When Au substituting for Si in 3C-silicon carbide (F4̄3m, No. 216) (3C polytype, charge +2, spin 1/2, about C3v symmetry, nucleus: C with 3 Si at 1.88 Å and 1 Au at 2.10 Å, with the most spin) is calculated with PBEsol on HSE06 geometries, the isotropic ¹³C hyperfine coupling a is 23.5 MHz, the axial ¹³C hyperfine coupling b (A∥ = a + 2b) is 27.6 MHz and the net spin on the atom (in its Voronoi cell) is 0.287 electrons.